* MnScAlS2Se2 (P1): PBEsol energy of formation -0.98 eV/atom